hcp Sn [P6₃/mmc] | r2SCAN+SOC | mean density of states in a window of roughly ±0.2 eV centred on EF: 0.479 states/eV per atom | mean magnitude of the group velocity on the Fermi surface: 13.16 10⁵ m/s
FeNi5 [P4/mmm] | HSEsol | mean density of states in a window of roughly ±0.2 eV centred on EF: 0.431 states/eV per atom | spin polarisation in the vicinity of the Fermi level: -53.51 % | largest single-site spin moment (m_max): 3.147 Bohr magnetons
PuSn₃ [Pm-3m] | HISS (remark: not the ground state) | mean density of states in a window of roughly ±0.2 eV centred on EF: 0.742 states/eV per atom | spin polarisation in the vicinity of the Fermi level: 42.66 % | largest single-site spin moment (m_max): 5.102 Bohr magnetons
CoNi3Sn2 [P-3m1], -3.6% biaxial strain in the (0001) plane | BEEF-vdW | mean density of states in a window of roughly ±0.2 eV centred on EF: 0.642 states/eV per atom
Sc₄RuAg₃ [P4/mmm] | PBEsol | mean density of states in a window of roughly ±0.2 eV centred on EF: 0.782 states/eV per atom | Hill shear modulus: 39.28 GPa | Young's modulus (Voigt–Reuss–Hill average): 104.5 GPa | elastic stiffness constant C11: 157.6 GPa | elastic stiffness constant C12: 72.39 GPa | elastic stiffness constant C13: 86.58 GPa
MnIrCoSn [F-43m] | PBEsol | mean density of states in a window of roughly ±0.2 eV centred on EF: 0.279 states/eV per atom | mean magnitude of the group velocity on the Fermi surface: 5.896 10⁵ m/s | spin polarisation in the vicinity of the Fermi level: 88.77 % | Hill shear modulus: 67.56 GPa | Young's modulus (Voigt–Reuss–Hill average): 182.8 GPa | elastic stiffness constant C11: 251.7 GPa
GaB₄P₅ [R3m], -1.5% biaxial strain parallel to (0001), zero out-of-plane strain | MS0 | mean density of states in a window of roughly ±0.2 eV centred on EF: 0.080 states/eV per atom
MoZnO₂ [R-3m] | LDA | mean density of states in a window of roughly ±0.2 eV centred on EF: 0.442 states/eV per atom | mean magnitude of the group velocity on the Fermi surface: 5.562 10⁵ m/s
KPbTa₂O₆ [Fm-3m] | HSE06 | mean density of states in a window of roughly ±0.2 eV centred on EF: 0.184 states/eV per atom
Mg₂ZnAl₂ [P2/m] | r²SCAN (remark: doubtful) | mean density of states in a window of roughly ±0.2 eV centred on EF: 0.370 states/eV per atom
Tl2AgSb [Amm2], at 2 GPa | r²SCAN | mean density of states in a window of roughly ±0.2 eV centred on EF: 0.308 states/eV per atom | mean magnitude of the group velocity on the Fermi surface: 8.424 10⁵ m/s
Ca₂Pt₂GaSn₃ [Cm], at p = 1.5 GPa | HISS+SOC | mean density of states in a window of roughly ±0.2 eV centred on EF: 0.240 states/eV per atom
RuPd3Pt2Si3 [Amm2] | LAK | mean density of states in a window of roughly ±0.2 eV centred on EF: 0.474 states/eV per atom
VNi [Pm-3m] | LDA | mean density of states in a window of roughly ±0.2 eV centred on EF: 1.972 states/eV per atom | mean magnitude of the group velocity on the Fermi surface: 2.408 10⁵ m/s | spin polarisation in the vicinity of the Fermi level: 7.76 % | largest single-site spin moment (m_max): 0.496 Bohr magnetons
Ir₇Sn [Fm-3m] | rev-vdW-DF2 (remark: doubtful) | mean density of states in a window of roughly ±0.2 eV centred on EF: 0.821 states/eV per atom | elastic stiffness constant C44: 202.0 GPa
Y₂In₂Ge₂N [I4/mmm] | PBEsol | mean density of states in a window of roughly ±0.2 eV centred on EF: 0.377 states/eV per atom